{"formula": "clean copper (111) surface", "case": "reaction C4H9S* + H2 → Et2S + H* at a full inhibitor layer of diethyl sulfide (bound by Et2S → C4H9S* + ½ H2; 2.7 per nm²), 1.48 nm² supercell, gas pressure 10 Pa", "xc": "transition-state theory on r2SCAN+rVV10", "remark": "this method missed its lab check on layers' densities and losses; other bonds change too", "−kB d ln k_des/d(1/T) of the gaseous product at 250 °C [eV]": 0.76, "lg(A/s⁻¹), desorption of the gaseous product, T = 250 °C": 17.6, "decadic logarithm of the rate constant for release of the gaseous product from the surface in s⁻¹ at 250 °C": 10.3}
{"formula": "amorphous SiO2 with 4.1 OH per nm²", "case": "reaction O-H* + Mo(MeCp)(CO)2(NO) → O-Mo(CO)2(NO)* + MeCpH (Mo(MeCp)(CO)2(NO) = dicarbonyl(methylcyclopentadienyl)(nitrosyl)molybdenum) at a full inhibitor layer of bis(dimethylamino)dimethylsilane (bound by SiMe2(NMe2)2 + H* → SiC4H12N* + C2H7N; 2.1 per nm²), 1.45 nm² cell, gas at 10 Pa", "xc": "transition-state theory on ωB97M-V//r2SCAN+rVV10", "remark": "not checked against measurements; one patch of a glass that a learned potential made; the slab has a lower form; with estimated vibrations", "−kB d ln k_des/d(1/T) of the gaseous product at 250 °C [eV]": 0.65, "decadic logarithm of the rate constant for release of the gaseous product from the surface in s⁻¹ at 250 °C": 11.3}
{"formula": "amorphous HfO₂ surface with an OH density of 6.7 nm⁻²", "case": "reaction O-H* + GeCl4 → O-GeCl3* + HCl, 1.19 nm² supercell, gas pressure 10 Pa", "xc": "transition-state theory on r2SCAN+rVV10", "remark": "not checked against measurements; one patch of a glass that a learned potential made", "−kB d ln k_des/d(1/T) of the gaseous product at 250 °C [eV]": 0.28, "lg(A/s⁻¹), desorption of the gaseous product, T = 250 °C": 14.5, "decadic logarithm of the rate constant for release of the gaseous product from the surface in s⁻¹ at 250 °C": 11.8}
{"formula": "F/NH-terminated amorphous Si₃N₄ (4.3 F nm⁻², 4.3 NH nm⁻²)", "case": "reaction N-H* + Hf(NEtMe)4 → N-Hf(NEtMe)3* + HNEtMe (Hf(NEtMe)4 = tetrakis(ethylmethylamido)hafnium), 1.16 nm² supercell, gas pressure 10 Pa", "xc": "transition-state theory on rev-vdW-DF2//r2SCAN+rVV10", "remark": "not checked against measurements; its edge-sharing tetrahedra may be unusually reactive; one patch of a glass that a learned potential made; the slab has a lower form; with estimated vibrations", "−kB d ln k_des/d(1/T) of the gaseous product at 250 °C [eV]": 0.40, "decadic logarithm of the rate constant for release of the gaseous product from the surface in s⁻¹ at 250 °C": 9.6}
{"formula": "hydroxylated monoclinic ZrO2(-111), with 4.5 bridging OH per nm², carrying the product of O-H* + MoOF4 → O-MoOF3* + HF", "case": "reaction MoOF3* + H2 → MoHOF2* + HF, 1.33 nm² cell, gas at 10 Pa", "xc": "transition-state theory on rev-vdW-DF2//r2SCAN+rVV10", "remark": "not checked against measurements", "−kB d ln k_des/d(1/T) of the gaseous product at 250 °C [eV]": 0.32, "decadic logarithm of the rate constant for release of the gaseous product from the surface in s⁻¹ at 250 °C": 12.1}
{"formula": "amorphous Ta2O5 with 4.7 OH per nm², carrying the product of O-H* + Mo(C6H6)2 → O-Mo(C6H6)(C6H6·H)*", "case": "reaction Mo(C6H6)(C6H6·H)* + H2 → MoH(C6H6)* + C6H6·H2, 1.27 nm² cell, gas at 10 Pa", "xc": "transition-state theory on r2SCAN+rVV10", "remark": "not checked against measurements; one patch of a glass that a learned potential made; the slab has a lower form; with estimated vibrations", "−kB d ln k_des/d(1/T) of the gaseous product at 250 °C [eV]": 2.10, "lg(A/s⁻¹), desorption of the gaseous product, T = 250 °C": 18.8, "decadic logarithm of the rate constant for release of the gaseous product from the surface in s⁻¹ at 250 °C": -1.4}
{"formula": "a-WO₃ with 4.1 OH/nm² (W native oxide model)", "case": "reaction O-H* + Ru(EtCp)(dmpd) → O-Ru(EtCp)* + Hdmpd (Ru(EtCp)(dmpd) = (2,4-dimethylpentadienyl)(ethylcyclopentadienyl)ruthenium), 1.46 nm² supercell, gas pressure 10 Pa", "xc": "transition-state theory on r2SCAN+rVV10", "remark": "not checked against measurements; one patch of a glass that a learned potential made", "−kB d ln k_des/d(1/T) of the gaseous product at 250 °C [eV]": 1.30, "lg(A/s⁻¹), desorption of the gaseous product, T = 250 °C": 20.3, "decadic logarithm of the rate constant for release of the gaseous product from the surface in s⁻¹ at 250 °C": 7.7}
{"formula": "wurtzite CoO(0001) with 5.7 bridging OH per nm² (a model of cobalt's native oxide), carrying the product of Ru(EtCp)2 → C14H17Ru* + H* (by C-H scission, and then H2O leaves to the gas, taking the surface's OH with it)", "case": "reaction Ru(EtCp)(C7H8)* + H2 → RuH(C7H8)* + EtCpH, 1.40 nm² supercell, gas pressure 10 Pa", "xc": "transition-state theory on HSE06-D3(BJ)//r2SCAN+rVV10", "remark": "not checked against measurements; other bonds change too; the precursor's own reaction is doubtful", "−kB d ln k_des/d(1/T) of the gaseous product at 250 °C [eV]": 1.11, "decadic logarithm of the rate constant for release of the gaseous product from the surface in s⁻¹ at 250 °C": 6.9}
{"formula": "H/Si(110) (1 H on each first-layer Si)", "case": "reaction Si-H* + MoCl5 → Si-MoCl4* + HCl, 1.25 nm² supercell, gas pressure 10 Pa", "xc": "transition-state theory on rev-vdW-DF2//r2SCAN+rVV10", "remark": "not checked against measurements", "−kB d ln k_des/d(1/T) of the gaseous product at 250 °C [eV]": 0.08, "decadic logarithm of the rate constant for release of the gaseous product from the surface in s⁻¹ at 250 °C": 13.0}
{"formula": "bare TiN(100)", "case": "reaction C4H10O3P* + H2 → BuPO3H2 + H* at a full inhibitor layer of butylphosphonic acid (bound by BuPO3H2 → PC4H10O3* + ½ H2; 5.6 per nm²), 1.78 nm² cell, gas at 10 Pa", "xc": "transition-state theory on optB88-vdW//r2SCAN+rVV10", "remark": "r2SCAN+rVV10 missed its lab check on layers' densities and losses", "−kB d ln k_des/d(1/T) of the gaseous product at 250 °C [eV]": 1.65, "decadic logarithm of the rate constant for release of the gaseous product from the surface in s⁻¹ at 250 °C": 6.7}
{"formula": "amorphous MoO₃ with 4.1 × 10¹⁴ OH/cm² (model of Mo native oxide)", "case": "reaction [C4H9O3P]H* + Ru(EtCp)2 → [C4H9O3P]Ru(EtCp)* + EtCpH (Ru(EtCp)2 = bis(ethylcyclopentadienyl)ruthenium) at a full inhibitor layer of butylphosphonic acid (bound by BuPO3H2 + OH* → PC4H10O3* + H2O; 3.4 per nm²), less one molecule per cell,, 1.46 nm² supercell, gas pressure 10 Pa", "xc": "transition-state theory on r2SCAN+rVV10", "remark": "not checked against measurements; may be too low, as electrons probably enter the slab's coarsely sampled conduction band; one patch of a glass that a learned potential made; the reference layer relaxed to a lower form; with estimated vibrations", "−kB d ln k_des/d(1/T) of the gaseous product at 250 °C [eV]": 1.62, "lg(A/s⁻¹), desorption of the gaseous product, T = 250 °C": 18.7, "decadic logarithm of the rate constant for release of the gaseous product from the surface in s⁻¹ at 250 °C": 3.0}
{"formula": "clean molybdenum (110) surface", "case": "reaction [O]* + Mo(cht)(CO)3 → [O]Mo(cht)(CO)2* + CO (Mo(cht)(CO)3 = tricarbonyl(cycloheptatriene)molybdenum) at a full inhibitor layer of acetic acid (bound by AcOH → C2H3O* + O* + ½ H2; 3.9 per nm²), 1.54 nm² supercell, gas pressure 10 Pa", "xc": "transition-state theory on r2SCAN+rVV10", "remark": "not checked against measurements; a spectator ligand has slipped on or left its metal; with estimated vibrations", "−kB d ln k_des/d(1/T) of the gaseous product at 250 °C [eV]": 1.13, "lg(A/s⁻¹), desorption of the gaseous product, T = 250 °C": 18.0, "decadic logarithm of the rate constant for release of the gaseous product from the surface in s⁻¹ at 250 °C": 7.1}
{"formula": "hydroxylated wurtzite ZnO(0001), with 5.6 bridging OH per nm²", "case": "reaction O-H* + Ru(EtCp)2 → O-Ru(EtCp)* + EtCpH (Ru(EtCp)2 = bis(ethylcyclopentadienyl)ruthenium), 1.08 nm² cell, gas at 10 Pa", "xc": "transition-state theory on HSE06-D3(BJ)//r2SCAN+rVV10", "remark": "not checked against measurements; the polar slab has an unscreened field", "−kB d ln k_des/d(1/T) of the gaseous product at 250 °C [eV]": 0.92, "decadic logarithm of the rate constant for release of the gaseous product from the surface in s⁻¹ at 250 °C": 9.8}
{"formula": "clean ruthenium (0001) surface", "case": "reaction C4H7O2* + H2O → nPrCOOH + OH* at a full inhibitor layer of butanoic acid (bound by nPrCOOH → C4H7O2* + ½ H2; 6.3 per nm²), 1.57 nm² supercell, gas pressure 10 Pa", "xc": "transition-state theory on optB88-vdW//r2SCAN+rVV10", "remark": "r2SCAN+rVV10 missed its lab check on layers' densities and losses", "−kB d ln k_des/d(1/T) of the gaseous product at 250 °C [eV]": 1.15, "decadic logarithm of the rate constant for release of the gaseous product from the surface in s⁻¹ at 250 °C": 9.1}
{"formula": "OH/H₂O-terminated GaN(0001), with OH on 3/4 and H₂O on 1/4 of the topmost Ga atoms", "case": "reaction Mo(CO)6 → Mo(CO)5* + CO, 1.05 nm² supercell, gas pressure 10 Pa", "xc": "transition-state theory on optB88-vdW//r2SCAN+rVV10", "remark": "not checked against measurements; the polar slab has an unscreened field; the slab has a lower form", "−kB d ln k_des/d(1/T) of the gaseous product at 250 °C [eV]": 0.15, "decadic logarithm of the rate constant for release of the gaseous product from the surface in s⁻¹ at 250 °C": 12.4}
{"formula": "clean tungsten (110) surface", "case": "reaction CHO2* + H2 → HCOOH + H* at a full inhibitor layer of HCOOH (bound by HCOOH → CHO2* + ½ H2; 7.4 per nm²), 1.48 nm² supercell, gas pressure 10 Pa", "xc": "transition-state theory on optB88-vdW//r2SCAN+rVV10", "remark": "r2SCAN+rVV10 missed its lab check on layers' densities and losses", "−kB d ln k_des/d(1/T) of the gaseous product at 250 °C [eV]": 1.05, "decadic logarithm of the rate constant for release of the gaseous product from the surface in s⁻¹ at 250 °C": 7.2}
{"formula": "distorted bare cubic TaN(100) surface", "case": "reaction C4H10O3P* + H2O → BuPO3H2 + OH* at a full inhibitor layer of butylphosphonic acid (bound by BuPO3H2 → PC4H10O3* + ½ H2; 5.2 per nm²), 1.54 nm² supercell, gas pressure 10 Pa", "xc": "transition-state theory on rev-vdW-DF2//r2SCAN+rVV10", "remark": "r2SCAN+rVV10 missed its lab check on layers' densities and losses; a structure isn't fully relaxed; its electronic state is in doubt; other bonds change too; the ideal slab's distortion is peculiar to this cell; the reference surface relaxed to a lower form", "−kB d ln k_des/d(1/T) of the gaseous product at 250 °C [eV]": 2.26, "decadic logarithm of the rate constant for release of the gaseous product from the surface in s⁻¹ at 250 °C": 0.4}
{"formula": "hydroxylated rutile-type SnO₂(110) with 4.7 μ1-OH and 4.7 μ2-OH per nm²", "case": "reaction O-H* + MoCl5 → O-MoCl4* + HCl, 1.29 nm² supercell, gas pressure 10 Pa", "xc": "transition-state theory on HSE06-D3(BJ)//r2SCAN+rVV10", "remark": "not checked against measurements; other bonds change too; sensitive to the slab's thickness", "−kB d ln k_des/d(1/T) of the gaseous product at 250 °C [eV]": 0.25, "decadic logarithm of the rate constant for release of the gaseous product from the surface in s⁻¹ at 250 °C": 12.2}
{"formula": "amorphous TiO2 with 4.1 OH per nm²", "case": "reaction Ru(cymene)(chd) → Ru(cymene)* + chd (Ru(cymene)(chd) = (1,3-cyclohexadiene)(p-cymene)ruthenium), 1.46 nm² cell, gas at 10 Pa", "xc": "transition-state theory on r2SCAN+rVV10", "remark": "not checked against measurements; one patch of a glass that a learned potential made", "−kB d ln k_des/d(1/T) of the gaseous product at 250 °C [eV]": 0.74, "lg(A/s⁻¹), desorption of the gaseous product, T = 250 °C": 16.7, "decadic logarithm of the rate constant for release of the gaseous product from the surface in s⁻¹ at 250 °C": 9.5}
{"formula": "amorphous Al₂O₃ surface with 7.2 F atoms per nm²", "case": "reaction F* + MoCl5 → Cl* + MoFCl4, 1.11 nm² supercell, gas pressure 10 Pa", "xc": "transition-state theory on HSE06-D3(BJ)//r2SCAN+rVV10", "remark": "not checked against measurements; one patch of a glass that a learned potential made; other bonds change too; the slab has a lower form; with estimated vibrations", "−kB d ln k_des/d(1/T) of the gaseous product at 250 °C [eV]": 2.86, "decadic logarithm of the rate constant for release of the gaseous product from the surface in s⁻¹ at 250 °C": -10.5}
{"formula": "hexagonal-phase La₂O₃(0001) hydroxylated to 10.0 OH groups/nm²", "case": "reaction [C6H6N]* + MoCl5 → Cl* + [C6H6N]MoCl4 at a full inhibitor layer of aniline (bound by aniline + OH* → C6H6N* + H2O; 3.3 per nm²), 1.20 nm² supercell, gas pressure 10 Pa", "xc": "transition-state theory on r2SCAN+rVV10", "remark": "not checked against measurements; other bonds change too; the slab has a lower form; the surface has many forms, and lower ones may exist; with estimated vibrations", "−kB d ln k_des/d(1/T) of the gaseous product at 400 °C [eV]": 0.95, "lg(A/s⁻¹), desorption of the gaseous product, T = 400 °C": 19.8, "decadic logarithm of the rate constant for release of the gaseous product from the surface in s⁻¹ at 400 °C": 12.7}